Task: estimate the DFT (PBE) result for the neutral aluminum vacancy in wurtzite AlN (aluminum-rich, 36 atoms/cell) (remark: doubtful: it includes the strain energy of another functional's geometry).
Answer: formation enthalpy 9.11 eV

Q: What does DFT (PBE) give for a neutral interstitial hydrogen atom in rhombohedral Bi (32-atom supercell, referenced to the pure elements)?
A: The formation enthalpy is 1.00 eV.